DFT results

DFT (r2SCAN) run on Ga7AlAs8 (R3), Ti substituting for Ga (site 3 of 3), 1 in 14 finished: net spin magnetization integrated over the cell = 0.926 μB, largest on-site spin moment = 0.720 μB
DFT (r2SCAN) run on Fe₈Ir (#139) finished: D(E) averaged from about 0.2 eV below to about 0.2 eV above EF = 0.628 states/eV per atom, spin polarisation near the Fermi level = -48.11 %, largest on-site spin moment = 2.882 μB